Calculated properties

Task: estimate the DFT (LDA) result for In2Ga2AsSb3 [Pmm2].
Answer: ΔEf -0.13 eV per atom

Task: estimate the TM result for Ga2B4N3P3 [C222] (remark: doubtful: it includes the strain energy of another functional's geometry).
Answer: ΔEf -0.24 eV per atom

Q: What does DFT (r2SCAN) give for ZnPtNi2N [P4/mmm]?
A: The ΔEf is -0.07 eV per atom.

Task: estimate the DFT (r2SCAN) result for Y3FeSb [Pm-3m].
Answer: N(E) within ~0.2 eV of EF 1.002 states/eV per atom, G_Hill 25.98 GPa, E_Hill 67.98 GPa, Poisson's ratio (Hill) 0.308, speed of sound (longitudinal, polycrystalline) 4.080 km/s and polycrystalline shear wave velocity 2.148 km/s

Task: estimate the GFN1-xTB (tight binding) result for GaAl2BAs4 [Amm2].
Answer: bulk modulus B 76 GPa

Q: What does DFT (LDA) give for KRb2Sc3Te6 [Cm]?
A: The ΔE_mix vs. R3m RbScTe2 and R3m KScTe2 is 2.616 meV per atom.

Q: What does MACE-MPA-0 (machine-learned potential) give for TiVC2 [P63/mmc] (remark: without LO-TO splitting)?
A: The highest optical phonon frequency at Γ is 617 cm⁻¹.

Task: estimate the DFT (PBEsol) result for LiSrP [P4/nmm].
Answer: cell volume per atom 21.1 Å^3/atom

Q: What does HSE06+D3(BJ) give for HfW2S6 [P-31m]?
A: The calculated Eg is 0.00 eV.

Task: estimate the WC result for TaIrAl [I4mm].
Answer: ΔEf -0.61 eV per atom

Task: estimate the SCAN result for SnSiSSe3 [P3m1].
Answer: harmonic mean of the directional hole effective masses 0.529 m_e

Task: estimate the HISS result for Ag3PS2Te2 [C2].
Answer: calculated lowest direct band-gap energy E_dir 2.045 eV and harmonic mean of the directional hole effective masses 0.751 m_e